Computed values

the reaction CH3CH2I* → CH2CH2I* + H* on Mo(110) precovered with 2.3 (Cp) per nm², 1.75 nm² cell; harmonic transition-state theory on optB88-vdW//rev-vdW-DF2 (remark: the same calculation in rev-vdW-DF2 missed its lab check on clean surfaces' barriers; any barrier to entering the layer is left out; the saddle is mainly another motion than the bond's breaking; further bonds break past the saddle); log10 γ (reaction probability per gas-phase collision with the surface, no blocking by the layer, 300 °C) 0.0
the reaction Ru(PhEt)(chd)* → Ru(chd)* + PhEt* on Ru(10-15) precovered with 1.2 PhEt per nm², 1.69 nm² cell, PhEt: ethylbenzene, chd: 1,3-cyclohexadiene; harmonic transition-state theory on r²SCAN+rVV10//rev-vdW-DF2 (remark: the same calculation in rev-vdW-DF2 missed its lab check on clean surfaces' barriers; the saddle has no imaginary mode on a rigid slab; may be too fast, as any rise to the separated fragments isn't counted); log10 γ (reaction probability per gas-phase collision with the surface, no blocking by the layer, 300 °C) 0.0